| crystal | case | method | remark | result |
|---|---|---|---|---|
| N(CH₃)₂ adsorbed on Al/Ir-terminated IrAl(110) | 1.02 nm² cell | rev-vdW-DF2 | - | work function at a coverage of 1.0 per nm² 4.54 eV; layer-averaged Bader charge of the adsorbates at a surface density of 1.0 nm⁻² -0.59 e; work function at a coverage of 2.0 per nm² 4.00 eV; layer-averaged Bader charge of the adsorbates at a surface density of 2.0 nm⁻² -0.61 e; work function at a coverage of 2.9 per nm² 3.70 eV; layer-averaged Bader charge of the adsorbates at a surface density of 2.9 nm⁻² -0.62 e |
| gas-phase dissociative attachment (e + V(OH)₄ → OH + V(OH)₃⁻) | - | PBE0-D3(BJ)//ωB97X-D3(BJ) | not checked against measurements | thermodynamic energy threshold E_thr at 0 K 2.94 eV |
| hydroxylated α-Al2O3(0001), with 15.3 bridging OH per nm² | surface Al atom (bonded to 5 O; 1.4 Å below the adsorbate-free surface's top heavy atom) beside intact adsorbed BCl3, coverage 0.73 per nm² | r2SCAN on r2SCAN+rVV10 geometries | a bond of the surface opens | Al Bader charge (ground state) 2.50 e; QTAIM charge of Al in the presence of the core hole, including the hole's charge 2.96 e |
| adsorbed H atom on the bare (110) surface of tungsten | coverage 0.88 per nm² | vdW-DF2 | the same calculation in r2SCAN+rVV10 missed its lab check | E_ad (negative values indicate attraction to the surface) -2.95 eV; E_ad referenced to 0.5 H₂ -0.50 eV |